Within r2SCAN+rVV10, the band of the antisymmetric C-H stretch of CH3 bonded to N (the higher in wavenumber of 2 such; 5 modes per cell) at the reacting site after the step O-H* + HfCp(NMe2)3 → O-Hf(NMe2)3* + CpH on α-cristobalite SiO2(101) with a single-silanol density of 4.9 nm⁻² (cell area 1.6 nm²) (remark: such values missed their lab check in r2SCAN+rVV10; the product may have lower forms) is found to have an intensity-weighted band center in the harmonic approximation of 3070 cm⁻¹, an anharmonic wavenumber ν̃_anh (Morse approximation) of 2934 cm⁻¹ and a harmonic wavenumber with deuterium substituted for hydrogen of 2271 cm⁻¹.
Within r2SCAN+rVV10, a loss peak (mostly the O-H stretch of hydrogen-bonded OH bonded to two Hf; the highest in wavenumber of 3 such) in the infrared difference spectrum (after less before, reacting groups only, field normal to the surface, 20 cm-1 line width) of the step O-H* + (O)2HfCl2* → (O)3HfCl* + HCl (earlier: HfCl4 binds at O-H and loses Cl as HCl, then the grafted group loses Cl as HCl to another O-H; one surface proton had also moved) on hydroxylated m-HfO2(001) surface at a bridging OH coverage of 7.6 nm⁻² (cell area 1.1 nm²) (remark: such values missed their lab check in r2SCAN+rVV10; the product may have lower forms) is found to have a harmonic wavenumber of 3356 cm⁻¹.
Within rev-vdW-DF2, the band of the rock of CH3 bonded to O (4 modes per cell) at the reacting site after the step N-H* + Si(nPr)(OMe)3 → N-Si(nPr)(OMe)2* + MeOH on (0001)-oriented β-Si3N4 with 6.0 NH2 and 6.0 NH surface species per nm² (cell area 1.5 nm²) (remark: such values missed their lab check in r2SCAN+rVV10; the product may have lower forms) is found to have an intensity-weighted band center in the harmonic approximation of 1162 cm⁻¹.
The band of the bend of CH bonded to two C (the 7th highest in wavenumber of 7 such; one mode per cell) at the reacting site after the step Si-H* + CoCp2 → Si-C5H5* + CoH(C5H5) on Si(100)-(2×1), with one H on each dimer atom (1.2 nm² cell) was studied in GGA-PBEsol (remark: the product may have lower forms), where its harmonic wavenumber equals 692 cm⁻¹.
Within r2SCAN+rVV10, the band of the bend of OH bonded to Ga and In (the 2nd highest in wavenumber of 3 such; one mode per cell) at the reacting site before the step O-H* + O-SiH2(NEt2)* → (O)2SiH2* + HNEt2 (earlier: SiH2(NEt2)2 binds at O-H and loses NEt2 as HNEt2) on amorphous InGaZnO4 slab bearing 6.9 OH per square nanometer of surface (cell area 1.2 nm²) (remark: such values missed their lab check in r2SCAN+rVV10; one small patch, and a learned potential made the glass) is found to have a harmonic wavenumber of 1033 cm⁻¹ and a harmonic wavenumber with deuterium substituted for hydrogen of 767 cm⁻¹.
The B-Ca pair (B_Ga–Ca_Ga) in wurtzite GaN (charge -1, Cs symmetry, local vibrational mode: the 6th highest of 8 found about its light atoms, in a phonon gap) was studied in r²SCAN (remark: its lab check passed, but had no case like this; the structure may be metastable in r2SCAN), where its harmonic wavenumber equals 461 cm⁻¹ and its harmonic wavenumber ν̃ after ¹¹B → ¹⁰B isotope substitution of the defect boron atom equals 466 cm⁻¹.
The band of the in-plane vibration of H bonded to three Ru (the lower in wavenumber of 2 such; one mode per cell) at the reacting site before the step SiH3* → SiH2* + H* (earlier: SiH4 dissociates at its bond to H) on pristine Ru(0001) (cell area 1.0 nm²) was studied in rev-vdW-DF2 (remark: such values missed their lab check in r2SCAN+rVV10; other bonds also changed, which the equation doesn't show), where its harmonic wavenumber equals 669 cm⁻¹.